{"compound": "BaThO3", "space_group": "Imma", "method": "HSE06 hybrid DFT", "theoretical minimum direct band gap [eV]": 5.10}
{"compound": "K7NaSe3", "space_group": "P63mc", "method": "r²SCAN+rVV10", "theoretical minimum direct band gap [eV]": 0.61}
{"compound": "RbNaNb2S4", "space_group": "P-3m1", "method": "r2SCAN meta-GGA", "theoretical minimum direct band gap [eV]": 1.43}
{"compound": "KH4ClF4", "space_group": "I41/a", "method": "HSE06 hybrid DFT", "theoretical minimum direct band gap [eV]": 7.64}
{"compound": "MgNH", "space_group": "P4/nmm", "method": "HSE06 hybrid DFT", "theoretical minimum direct band gap [eV]": 3.27}
{"compound": "ThOBr2", "space_group": "P21/m", "method": "HSE06 hybrid DFT", "theoretical minimum direct band gap [eV]": 5.18}
{"compound": "Cs2HgS2", "space_group": "Pbam", "method": "HSE06 hybrid DFT", "theoretical minimum direct band gap [eV]": 3.34}
{"compound": "AgInTe", "space_group": "Pnma", "method": "HSE06 hybrid DFT", "theoretical minimum direct band gap [eV]": 1.08}
{"compound": "Li9Br7Cl2", "space_group": "Fm-3m", "method": "HSE06 hybrid DFT", "theoretical minimum direct band gap [eV]": 6.37}
{"compound": "AlICl4", "space_group": "C2", "method": "HSE06 hybrid DFT", "theoretical minimum direct band gap [eV]": 3.00}
{"compound": "double perovskite Ba2LuSbO6", "method": "HSE06 hybrid DFT", "theoretical minimum direct band gap [eV]": 5.41}
{"compound": "CsSb4F13", "space_group": "C2", "method": "HSE06 hybrid DFT", "theoretical minimum direct band gap [eV]": 6.32}
{"compound": "BaLuCuSe3", "space_group": "Cmcm", "method": "DFT (PBE)", "theoretical minimum direct band gap [eV]": 1.20}
{"compound": "NaLiO", "space_group": "P63/mmc", "method": "HSE06 hybrid DFT", "theoretical minimum direct band gap [eV]": 4.69}
{"compound": "VO2F", "space_group": "Cc", "method": "r2SCAN meta-GGA", "theoretical minimum direct band gap [eV]": 1.87}
{"compound": "LuAgCd3Te5", "space_group": "P3m1", "method": "HSE06 hybrid DFT", "theoretical minimum direct band gap [eV]": 1.66}
{"compound": "BiHg2BeF7", "space_group": "Cc", "method": "HSE06 hybrid DFT", "theoretical minimum direct band gap [eV]": 3.85, "theoretical Eg (with SOC) [eV]": 3.78, "density [g/cm3]": 6.65, "formation energy ΔEcp relative to the most competing phases [meV/atom]": 37}
{"compound": "RbK2TbCl6", "space_group": "R3", "method": "HSE06 hybrid DFT", "remark": "4f levels left out", "theoretical minimum direct band gap [eV]": 6.67}
{"compound": "TiOCl2", "space_group": "Imm2", "method": "HSE06 hybrid DFT", "theoretical minimum direct band gap [eV]": 3.44}
{"compound": "Rb2NbVO6", "space_group": "C2/m", "method": "DFT (PBEsol)", "theoretical minimum direct band gap [eV]": 3.08}
{"compound": "Sc2O2S", "space_group": "P63/mmc", "method": "HSE06 hybrid DFT", "theoretical minimum direct band gap [eV]": 3.77}
{"compound": "Cs2Zn10P3Br13", "space_group": "Cm", "method": "HSE06 hybrid DFT", "theoretical minimum direct band gap [eV]": 3.27}
{"compound": "BeGaAlSe4", "space_group": "I-4", "method": "r2SCAN meta-GGA", "theoretical minimum direct band gap [eV]": 2.91}
{"compound": "LuAgSe2", "space_group": "R-3m", "experimental value": "LuAgSe2 (orthorhombic, AgErSe2 type, P212121): density = 7.64 g/cm³ (X-ray density)", "method": "HSE06 hybrid DFT", "theoretical minimum direct band gap [eV]": 3.23, "density [g/cm3]": 7.74}